Calculated properties

Within r2SCAN+rVV10, the reaction O-SiH2I* + O3 → O-SiHI(OOOH)* (oxidant's insertion; following O-H* + SiH2I2 → O-SiH2I* + HI; the grafted Si is bonded to one O of the surface) on hydroxylated α-cristobalite SiO2(101) with 4.9 single silanols per nm² (1.63 nm² cell) is found to have a Bader net atomic charge on the reacting Si atom, transition state of 2.67 e and a Bader net atomic charge on the reacting H atom, transition state of -0.25 e.